Simulation summary

According to r2SCAN with semicore states, an In atom (bonded to 6 O at 2.09 to 2.41 Å) in low-density a-InGaZnO4 model with ρ = 4.75 g·cm⁻³ (defect-free, melt-quenched sample 6) (remark: such values missed their lab check, which had only other elements; a learned potential made the glass) has a nuclear quadrupole interaction constant C_Q(¹¹⁵In) of 248 MHz.
At the r2SCAN meta-GGA level, an In atom (bonded to 6 O at 2.05 to 2.33 Å) in amorphous In-Ga-Zn-O (In:Ga:Zn = 4:2:3) (defect-free, melt-quenched sample 2) (remark: such values missed their lab check, which had only other elements; a learned potential made the glass) shows a nuclear quadrupole interaction constant C_Q(¹¹⁵In) of -231 MHz and an electric field gradient asymmetry parameter of 0.37.
According to LAK on r2SCAN geometries, an In atom (bonded to 6 O at 2.13 to 2.28 Å) in amorphous In-Ga-Zn-O (In:Ga:Zn = 1:1:2) (defect-free, melt-quenched sample 6) (remark: such values missed their lab check, which had only other elements; a learned potential made the glass) has a nuclear quadrupole interaction constant C_Q(¹¹⁵In) of -213 MHz.
According to LAK on r2SCAN geometries, an In atom (bonded to 6 O; 3.82 Å from the defect) at an O vacancy holding one H (charge +1; as H on metal; the missing O was bonded to 2 In and 2 Ga; nearest metals Ga at 2.0 Å, In at 2.1 Å, Ga at 2.3 Å, In at 2.7 Å and Ga at 3.3 Å) in amorphous In-Ga mixed oxide with a molar In-to-Ga ratio of 3:1 (remark: such values missed their lab check, which had only other elements; a learned potential made the glass) has a nuclear quadrupole interaction constant C_Q(¹¹⁵In) of 309 MHz.
According to LAK on r2SCAN geometries, an In atom (with a share of the trapped electrons; neighbours O at 2.15, 2.31, 2.35 and 2.40 Å; nearest metal Zn at 2.76 Å; 4.5 Å from the defect) at interstitial H (charge -1; as a hydroxyl; nearest metals Zn at 2.4 Å, Zn at 2.6 Å, In at 2.7 Å, In at 2.7 Å and Zn at 2.8 Å) in amorphous In-Ga-Zn-O (In:Ga:Zn = 2:1:3) (remark: such values missed their lab check, which had only other elements; a learned potential made the glass; it may ionize in a larger cell; metals trap two of the electrons, and in HSE06 such forms are almost never as stable as charge +1; includes a lasting rearrangement of the glass) has a nuclear quadrupole interaction constant C_Q(¹¹⁵In) of -354 MHz and an electric field gradient asymmetry parameter of 0.24.
According to LAK on r2SCAN geometries, an In atom (neighbours O at 2.01, 2.11, 2.11, 2.14 and 2.24 Å; nearest metal Zn at 3.17 Å; 2.41 Å from the defect) at interstitial H (charge +1; as a hydroxyl; nearest metals In at 2.4 Å, Ga at 2.5 Å, Ga at 2.6 Å, Ga at 2.8 Å and Ga at 3.0 Å) in amorphous In-Ga-Zn oxide (In:Ga:Zn = 1:4:1) (remark: such values missed their lab check, which had only other elements; a learned potential made the glass) has a nuclear quadrupole interaction constant C_Q(¹¹⁵In) of -129 MHz and an electric field gradient asymmetry parameter of 0.15.
According to r2SCAN with semicore states, an In atom (bonded to 6 O at 2.12 to 2.33 Å) in amorphous In-Ga-Zn oxide (In:Ga:Zn = 10:1:1) (defect-free, quenched sample 3) (remark: such values missed their lab check, which had only other elements; a learned potential made the glass) has a nuclear quadrupole interaction constant C_Q(¹¹⁵In) of 177 MHz.
According to LAK on r2SCAN geometries, an In atom (bonded to 5 O at 2.01 to 2.32 Å) in amorphous In-Ga-Zn-O (In:Ga:Zn = 2:2:1) (defect-free, melt-quenched sample 7) (remark: such values missed their lab check, which had only other elements; a learned potential made the glass; the sign means little, as η is near 1) has a nuclear quadrupole interaction constant C_Q(¹¹⁵In) of -245 MHz.
According to LAK on r2SCAN geometries, an In atom (bonded to 6 O at 2.06 to 2.42 Å) in amorphous In-Ga-Zn-O (In:Ga:Zn = 2:1:1) (defect-free, melt-quenched sample 4) (remark: such values missed their lab check, which had only other elements; a learned potential made the glass) has a nuclear quadrupole interaction constant C_Q(¹¹⁵In) of -275 MHz.
At the LAK on r2SCAN geometries level, an In atom (bonded to 6 O at 2.09 to 2.41 Å) in amorphous In-Ga-Zn-O (In:Ga:Zn = 1:1:4) (defect-free, melt-quenched sample 2) (remark: such values missed their lab check, which had only other elements; a learned potential made the glass) shows a nuclear quadrupole interaction constant C_Q(¹¹⁵In) of -112 MHz.
At the r2SCAN meta-GGA level, an In atom (bonded to 5 O; 3.57 Å from the defect) at an O vacancy holding one H (charge +1; as H on metal; the missing O was bonded to 2 In, 1 Ga and 1 Zn; nearest metals Zn at 2.0 Å, In at 2.1 Å, Ga at 2.3 Å, In at 2.5 Å and Zn at 3.2 Å) in amorphous In-Ga-Zn-O (In:Ga:Zn = 3:1:2) (remark: such values missed their lab check, which had only other elements; a learned potential made the glass) shows a nuclear quadrupole interaction constant C_Q(¹¹⁵In) of -235 MHz and an electric field gradient asymmetry parameter of 0.37.
According to HSE06 on r2SCAN geometries, an In atom (bonded to 6 O; 3.67 Å from the defect) at interstitial H (charge -1; as a hydroxyl; nearest metals In at 2.6 Å, In at 2.7 Å, In at 2.8 Å, In at 2.9 Å and In at 3.0 Å) in glassy In2O3 (remark: such values missed their lab check, which had only other elements; a learned potential made the glass; metals trap two of the electrons, and in HSE06 such forms are almost never as stable as charge +1; includes a lasting rearrangement of the glass; the sign means little, as η is near 1) has a nuclear quadrupole interaction constant C_Q(¹¹⁵In) of 101 MHz.